Calculated properties

When the reaction Al(CH3CN)* + CH3CN(g) → Al(CH3CN)2* at a top Al atom (originally bonded to 3 O and 3 F) on fluorinated α-Al2O3(0001), with 15.3 F per nm² (1.37 nm² cell) is calculated with ωB97M-V//r²SCAN+rVV10 (remark: not checked against measurements; a state may be metastable), the energy of reaction for ligand uptake is -1.24 eV.
When the reaction Hf(CH3COO)* + F* + CH3COOH(g) → Hf(CH3COO)2* + HF(g) at a top Hf atom (originally bonded to already come out onto the surface, 6.3 Å from its site, and has 6 F) on fluorinated m-HfO2(-111), F areal density 18.3 × 10¹⁴ cm⁻² (surface: rebuilt, cell area: 1.31 nm²) is calculated with rev-vdW-DF2//r²SCAN+rVV10 (remark: not checked against measurements; a state may be metastable; crowded by its periodic images; the surface has many rebuilt forms, and lower ones may exist; the surface is metastable, as it has a lower form), the energy of reaction for ligand uptake is -0.45 eV.
When the reaction Hf* + F* + Si(CH3)3(OCH3)(g) → Hf(OCH3)* + SiF(CH3)3(g) at a top Hf atom (originally bonded to 6 F) on HfF4(100) facet (lateral cell area of 1.52 nm²) is calculated with HSE06-D3(BJ)//r²SCAN+rVV10 (remark: not checked against measurements), the energy of reaction for ligand uptake is -0.60 eV.
We ran HSE06-D3(BJ)//r²SCAN+rVV10 on the reaction Al(CH3)* + F* + Al(CH3)3(g) → Al(CH3)2* + AlF(CH3)2(g) at a top Al atom (originally bonded to 5 F) on amorphous-phase AlF3 (lateral cell area of 1.39 nm²) (remark: not checked against measurements; a state may be metastable; one site of one small amorphous model) and found that its energy of reaction for ligand uptake is 0.82 eV.
When the reaction Ga(acac)* + F* + Hacac(g) → Ga(acac)2* + HF(g) at a top Ga atom (originally bonded to 3 F and 2 O) on surface-fluorinated β-Ga2O3(010), 11.6 F nm⁻² (lateral cell area of 1.37 nm²) is calculated with r²SCAN+rVV10 (remark: not checked against measurements; a state may be metastable; the surface is metastable, as it has a lower form), the energy of reaction for ligand uptake is -0.25 eV.
We ran ωB97M-V//r²SCAN+rVV10 on the reaction HfBr3* + F* + SiBr4(g) → HfBr4* + SiFBr3(g) at a top Hf atom (originally bonded to already come out onto the surface, 6.3 Å from its site, and has 6 F) on fluorinated m-HfO2(-111), F areal density 18.3 × 10¹⁴ cm⁻² (surface: rebuilt, cell area: 1.31 nm²) (remark: not checked against measurements; a state may be metastable; the surface has many rebuilt forms, and lower ones may exist; the surface is metastable, as it has a lower form) and found that its energy of reaction for ligand uptake is -0.03 eV.
When the reaction Zr(CH3)* + F* + CH4(g) → Zr(CH3)2* + HF(g) at a top Zr atom (originally bonded to 6 F) on (100)-oriented β-ZrF4 surface (lateral cell area of 1.54 nm²) is calculated with HSE06-D3(BJ)//r²SCAN+rVV10 (remark: not checked against measurements), the energy of reaction for ligand uptake is 2.48 eV.
When the reaction Zn* + CF3COOH(g) → Zn(CF3COO)* + H* (on O) at a top Zn atom (originally bonded to 3 O) on bare wurtzite ZnO(10-10) (1.34 nm² cell) is calculated with ωB97M-V//r²SCAN+rVV10 (remark: not checked against measurements), the energy of reaction for ligand uptake is -2.56 eV.
We ran rev-vdW-DF2//r²SCAN+rVV10 on the reaction GaI2* + F* + HI(g) → GaI3* + HF(g) at a top Ga atom (originally bonded to 5 F) on GaF3(01-12), fivefold site (lateral cell area of 2.01 nm²) (remark: not checked against measurements; a state may be metastable) and found that its energy of reaction for ligand uptake is 0.38 eV.
We ran RPBE//r²SCAN+rVV10 on the reaction Zr* + F* + Al(CH3)3(g) → Zr(CH3)* + AlF(CH3)2(g) at a top Zr atom (originally bonded to 6 F) on (100)-oriented β-ZrF4 surface (lateral cell area of 1.54 nm²) (remark: not checked against measurements) and found that its energy of reaction for ligand uptake is 0.44 eV.
When the reaction Al* + F* + Sn(acac)2(g) → Al(acac)* + SnF(acac)(g) at a top Al atom (originally bonded to 4 F and 2 O) on amorphous-phase AlOF (surface: rebuilt, cell area: 1.39 nm²) is calculated with r²SCAN+rVV10 (remark: not checked against measurements; one site of one small amorphous model), the energy of reaction for ligand uptake is -1.23 eV.
When the reaction Co* + Cl* + H2(g) → CoH* + HCl(g) at a top Co atom (originally bonded to 5 Cl) on CoCl2(10-14) (1.49 nm² cell) is calculated with rev-vdW-DF2//r²SCAN+rVV10 (remark: not checked against measurements; another spin state is close in energy; its electronic state is in doubt), the energy of reaction for ligand uptake is 1.61 eV.
When the reaction In* + F* + HCOOH(g) → In(HCOO)* + HF(g) at a top In atom (originally bonded to 6 F) on InF3(01-12) (1.17 nm² cell) is calculated with HSE06-D3(BJ)//r²SCAN+rVV10 (remark: not checked against measurements), the energy of reaction for ligand uptake is -0.67 eV.